compound	space group	case	experiment	functional	remark	result
Ir2PtZn4	Cmmm	-	-	r²SCAN-L	-	near-Fermi-level density of states (DOS, window half-width ≈ 0.2 eV) 0.399 states/eV per atom
AgPt2Zn	I-4m2	on the lattice of RhPt2Zn	-	HSE03	-	near-Fermi-level density of states (DOS, window half-width ≈ 0.2 eV) 0.384 states/eV per atom; Fermi velocity averaged over the Fermi surface 6.765 10⁵ m/s
ordered Al0.5In0.5Sc	Cmcm	in the unit cell of MgSc2In	-	WC	-	near-Fermi-level density of states (DOS, window half-width ≈ 0.2 eV) 0.664 states/eV per atom
MnAl	Pm-3m	-1.6% (110) biaxial strain	unstrained MnAl (τ, P4/mmm): ordered moment 1.94 μB (for Mn)	r²SCAN+SOC	-	near-Fermi-level density of states (DOS, window half-width ≈ 0.2 eV) 0.531 states/eV per atom; largest single-site spin moment (m_max) 3.269 Bohr magnetons; maximum absolute m_orb over all atomic sites 0.012 Bohr magnetons
Ta4GaZnC2	P-6m2	-	-	SOGGA	-	near-Fermi-level density of states (DOS, window half-width ≈ 0.2 eV) 0.345 states/eV per atom
BaAu2As2	P21/m	-	-	DFT (PBEsol)	-	near-Fermi-level density of states (DOS, window half-width ≈ 0.2 eV) 0.380 states/eV per atom; polycrystalline shear modulus in the Voigt-Reuss-Hill approximation 29.66 GPa; VRH Young's modulus 79.41 GPa; Poisson's ratio (Hill) 0.339; speed of sound (longitudinal, polycrystalline) 3.471 km s⁻¹; transverse wave speed cT in a polycrystalline solid 1.714 km s⁻¹
CaAu5	F-43m	in the unit cell of SrAu5	-	r²SCAN+rVV10	doubtful	near-Fermi-level density of states (DOS, window half-width ≈ 0.2 eV) 0.323 states/eV per atom
Ti4WRu3	P4/mmm	-	-	DFT-LDA	-	near-Fermi-level density of states (DOS, window half-width ≈ 0.2 eV) 0.560 states/eV per atom
CrN	P-6m2	-	-	MS-B86bl	-	near-Fermi-level density of states (DOS, window half-width ≈ 0.2 eV) 0.697 states/eV per atom; Fermi velocity averaged over the Fermi surface 3.394 10⁵ m/s
ordered CaSnSb0.5P0.5	P4mm	-	-	DFT (r2SCAN)	-	near-Fermi-level density of states (DOS, window half-width ≈ 0.2 eV) 0.233 states/eV per atom; directionally averaged bare plasma frequency 4.149 eV; basal-plane Drude plasma energy ħω_p 4.968 eV; intraband plasma frequency ωp (E ∥ c) 1.506 eV; (ρλ)_avg over directions 27.47 10⁻¹⁶ Ω m²; ρλ perpendicular to the c-axis 19.65 10⁻¹⁶ Ω m²
AlB2-type TiB2	P6/mmm	(10-10) biaxial strain, ε∥ = +2.4%, ε⊥ = 0	-	r²SCAN-L	-	near-Fermi-level density of states (DOS, window half-width ≈ 0.2 eV) 0.149 states/eV per atom; total energy per atom referenced to zero strain 18.31 meV atom⁻¹; half-trace of the in-plane stress tensor (compression negative) 14.10 GPa
Sc2S	P4/nmm	+1.5% (100) biaxial strain	-	DFT (r2SCAN)	-	near-Fermi-level density of states (DOS, window half-width ≈ 0.2 eV) 0.735 states/eV per atom; total energy per atom referenced to zero strain 3.678 meV atom⁻¹; half-trace of the in-plane stress tensor (compression negative) 1.847 GPa
RuRh7	Fm-3m	on the lattice of RuPt7	-	DFT (r2SCAN)	doubtful	near-Fermi-level density of states (DOS, window half-width ≈ 0.2 eV) 1.474 states/eV per atom
B19 VPt	-	uniaxial strain ∥ [010]: +1.6%, transverse dimensions constant	-	DFT (r2SCAN)	-	near-Fermi-level density of states (DOS, window half-width ≈ 0.2 eV) 0.985 states/eV per atom; Fermi velocity averaged over the Fermi surface 3.185 10⁵ m/s; total energy per atom referenced to zero strain 5.720 meV atom⁻¹; uniaxial stress σ (positive in tension) 8.020 GPa
ScSb	P63/mmc	under an applied pressure of 0.5 GPa	-	HSEsol	-	near-Fermi-level density of states (DOS, window half-width ≈ 0.2 eV) 0.152 states/eV per atom; Fermi velocity averaged over the Fermi surface 5.827 10⁵ m/s
TaNbVSi6	P2	-	-	DFT (r2SCAN)	-	near-Fermi-level density of states (DOS, window half-width ≈ 0.2 eV) 0.392 states/eV per atom
211 MAX phase Hf2AlC	-	-	-	HSE03	-	near-Fermi-level density of states (DOS, window half-width ≈ 0.2 eV) 0.244 states/eV per atom
La3N2	R-3m	on the lattice of Y3N2	-	vdW-DF3-opt1	-	near-Fermi-level density of states (DOS, window half-width ≈ 0.2 eV) 0.378 states/eV per atom
Ga4Sb3As	P3m1	-	-	DFT (r2SCAN)	-	near-Fermi-level density of states (DOS, window half-width ≈ 0.2 eV) 0.026 states/eV per atom
Co4Al3Sn	P4/mmm	-	-	DFT (r2SCAN)	-	near-Fermi-level density of states (DOS, window half-width ≈ 0.2 eV) 0.452 states/eV per atom; polycrystalline shear modulus in the Voigt-Reuss-Hill approximation 97.74 GPa; VRH Young's modulus 249.9 GPa; c11 336.9 GPa; c12 97.84 GPa; c13 134.9 GPa
MgRuNi2C	P4/mmm	-	-	SCAN	-	near-Fermi-level density of states (DOS, window half-width ≈ 0.2 eV) 0.271 states/eV per atom
NbAuAl2	P4/mmm	+2% biaxial strain in the (100) plane	-	DFT (r2SCAN)	-	near-Fermi-level density of states (DOS, window half-width ≈ 0.2 eV) 0.313 states/eV per atom; Fermi velocity averaged over the Fermi surface 5.139 10⁵ m/s; total energy per atom referenced to zero strain 8.954 meV atom⁻¹; half-trace of the in-plane stress tensor (compression negative) 4.322 GPa
HfZr3Ag2	P4mm	-	-	HISS	-	near-Fermi-level density of states (DOS, window half-width ≈ 0.2 eV) 0.332 states/eV per atom
Ta3MoSi2C2	P3m1	-	-	DFT (PBEsol)	-	near-Fermi-level density of states (DOS, window half-width ≈ 0.2 eV) 0.341 states/eV per atom; polycrystalline shear modulus in the Voigt-Reuss-Hill approximation 119.0 GPa; VRH Young's modulus 306.6 GPa; c11 343.4 GPa; c12 163.1 GPa; c13 204.3 GPa